- ZnHfN₂ [P3m1], pair: Hf Zn: a learned potential, in random cells that it relaxed and DFT didn't ordering energy ΔE_ord from a machine-learned interatomic potential, in cells optimised with that potential and not with DFT 207 meV per atom
- HfTiC [C2/m], pair: Hf Ti: a learned potential, in random cells that it relaxed and DFT didn't ordering energy ΔE_ord from a machine-learned interatomic potential, in cells optimised with that potential and not with DFT -12 meV per atom
- Mn₃Fe [Pmmm]: a learned potential, in random cells that it relaxed and DFT didn't ordering energy ΔE_ord from a machine-learned interatomic potential, in cells optimised with that potential and not with DFT 26 meV per atom
- Ba3ZnNb2O9 [P-3m1], pair: Nb Zn: a learned potential, in random cells that it relaxed and DFT didn't ordering energy ΔE_ord from a machine-learned interatomic potential, in cells optimised with that potential and not with DFT 41 meV per atom
- TmCuAl [P-62m], pair: Al Cu: a learned potential, in random cells that it relaxed and DFT didn't ordering energy ΔE_ord from a machine-learned interatomic potential, in cells optimised with that potential and not with DFT 102 meV per atom
- Pt2Ga2Al [P-3m1], pair: Al Ga: a learned potential, in random cells that it relaxed and DFT didn't ordering energy ΔE_ord from a machine-learned interatomic potential, in cells optimised with that potential and not with DFT 4 meV per atom
- Hf5C4N [Immm], pair: C N: a learned potential, in random cells that it relaxed and DFT didn't ordering energy ΔE_ord from a machine-learned interatomic potential, in cells optimised with that potential and not with DFT 3 meV per atom
- ZnIn₂SnP₄ [I4̄2m], pair: Sn Zn: a learned potential, in random cells that it relaxed and DFT didn't ordering energy ΔE_ord from a machine-learned interatomic potential, in cells optimised with that potential and not with DFT 45 meV per atom